The (100) surface of Fe4Co3 (I4/mmm) (4.2 Å film) was studied in DFT (r2SCAN), where its mean nearest-neighbor separation equals 2.406 angstrom, its distance between the top and bottom atomic planes of the slab equals 2.782 angstrom and its minimum atomic pair distance r_min equals 2.364 angstrom.
A substitutional Li impurity at the Cu site in Ru2NiCu (P4/mmm) (1 in 9) was studied in MS-B86bl (remark: doubtful: it includes the strain energy of another functional's geometry), where its ΔE_sub equals 0.06 eV.
Within DFT (r2SCAN), a substitutional Al impurity at the Ga site (site 4 of 5) in InGa5PAs5 (Pm) (1 in 10) is found to have a lattice parameter along the a axis of 6.997 angstrom, a unit-cell parameter b of 4.036 angstrom, a lattice parameter c of 9.872 angstrom, an average of the 4 shortest interatomic distances from the doping site of 2.466 angstrom and a change in average atomic volume of 0.040 %.
Within r²SCAN+D3(BJ)-ATM+SOC, CaCuO2 (P4/mmm) is found to have an electronic density of states near the Fermi level (within about 0.4 eV) of 0.171 states/eV per atom.
Within DFT (PBEsol), the (100) surface of Sr2Cu3O5 (Cmmm) (7.8 Å film) is found to have an electron work function of 4.31 eV.
The (010) surface of TlTaSe3 (Pnma) (5.4 Å film) was studied in DFT (PBEsol), where its CBM depth below vacuum equals 4.93 eV.
Within DFT (PBEsol), Nb5W2 (100) (I4/mmm) (4.8 Å film) is found to have an electronic density of states near the Fermi level (within about 0.2 eV) of 0.880 states/eV per atom.
Within DFT (r2SCAN), RbKS (001) (Pnma) (9.4 Å film) is found to have a CBM depth below vacuum of 0.79 eV.
WPd4 (R-3m) was studied in PET-MAD-S 1.6 (machine-learned potential), where its formation energy equals 0.01 eV per atom.
KGeVCl6 (11-20) (P312) (6.5 Å film) was studied in PET-OMat-S (machine-learned potential), where its surface energy σ equals 0.06 J m⁻².
CsCuCdSeS (C2/m) was studied in DFT (r2SCAN), where its average electron effective mass equals 0.34 m_0.
P substituting for O (3-fold site) in La2PbSnO6 (R3) (1 in 24) was studied in r²SCAN+rVV10, where its net magnetic moment of the simulation cell (spin only) equals 1 μ_B and its maximum site-projected spin moment equals 0.326 μ_B.
Within DFT (r2SCAN), ZrIrPdAl (F-43m) is found to have a lattice parameter along the a axis of 6.377 angstrom.
Within r²SCANh, a neutral vacancy on the O sublattice (next to 2 Ge and 1 Sc) in Sc4GeO8 (C2/m) (26-atom cell) is found to have a calculated widest band gap in the vicinity of the Fermi level of 3.403 eV and a calculated energy separation between the highest filled and lowest empty states of 3.403 eV.
Within r²SCAN+D3(BJ), Ag substituting for V in Zn3V2O8 (Cmce) (1 in 4) is found to have a ΔE_sub of 12.64 eV.
TiV5 (110) (C2/m) (3.6 Å film) was studied in HSEsol, where its electron work function equals 4.05 eV.
Within TPSSh, CsRbSnI6 (F-43m) is found to have a calculated widest band gap in the vicinity of the Fermi level of 2.212 eV and a calculated energy separation between the highest filled and lowest empty states of 0.827 eV.
Within r²SCAN+SOC, Zr5ScNbRh5 (P1) (close pair) is found to have an electronic density of states near the Fermi level (within about 0.4 eV) of 0.669 states/eV per atom.
A substitutional In impurity at the Ca site in calcium ruthenium trioxide (CaRuO3) (P6322) (1 in 6) was studied in AM05, where its electronic density of states near the Fermi level (within about 0.4 eV) equals 0.553 states/eV per atom.
Within DFT (PBEsol), Cd4SeS3 (P-43m) is found to have an atomic volume of 25.6 Å³ per atom.
Within HISS, a (11-20)-cut slab of In2Ga2P3As (about 10 Å thick (on the ordered crystal's own axes)) is found to have a calculated direct band gap of 2.288 eV.
Within hybrid DFT (HSE06), Sr2LaFeO6 (Fm-3m) (remark: not the ground state; doubtful: two programs disagree under PBEsol) is found to have an elastic stiffness coefficient c44 of -14.78 GPa.
Within hybrid DFT (HSE06), a neutral Zr-on-Sn antisite defect (site 3 of 5) in ScZr4Ni5Sn5 (R3m) (45-atom cell) (remark: doubtful: the average over energy may be far from the value at the Fermi level itself, and can even change the other way) is found to have an electronic density of states near the Fermi level (within about 0.4 eV) of 0.276 states/eV per atom.
A substitutional P impurity at the C site (site 3 of 3) in Sn3Si4C3 (P1) (1 in 9) was studied in PET-OMAD-S (machine-learned potential), where its ΔE_sub equals -0.86 eV.
Within DFT (r2SCAN), CaScAu4 (P4/mmm) is found to have an electronic density of states near the Fermi level (within about 0.4 eV) of 0.426 states/eV per atom.
A neutral Mg-on-Cd antisite defect (site 2 of 2) in ordered Mg0.625Cd0.375S (P-4) (32-atom cell, from the pure elements) was studied in SCAN (remark: doubtful: it includes the strain energy of another functional's geometry), where its defect formation energy equals -1.75 eV.
Within DFT-LDA, Pd2Cu7 (P-31m) is found to have a calculated bandgap of 0.00 eV.
Hf2CoN2 (001) (I4/mmm) (11.6 Å film) was studied in DFT (PBEsol), where its mean nearest-neighbor separation equals 2.049 angstrom, its distance between the top and bottom atomic planes of the slab equals 9.730 angstrom and its minimum atomic pair distance r_min equals 1.920 angstrom.
BaSrAg2Sb2Se6 (Pm) was studied in DFT (r2SCAN), where its atomic volume equals 27.6 Å³ per atom.
Within SG4, Mg4PdBi (C2/c) is found to have an electronic density of states near the Fermi level (within about 0.4 eV) of 0.342 states/eV per atom.
Hg substituting for In in Sc2InN3 (P2/m) (1 in 4) was studied in r²SCAN+D3(BJ), where its net magnetic moment of the simulation cell (spin only) equals 1 μ_B and its maximum site-projected spin moment equals 0.191 μ_B.
Within r²SCAN+D3(BJ)-ATM, Sr2GeAsSb (P-1) is found to have a calculated bandgap of 0.00 eV.